We ran PBEsol on Si: the Si(001) surface with 1 B, 1 C, 1 Si and 1 H added, structure c951d0 and found that its ΔE vs. initial structure is -2.20 eV.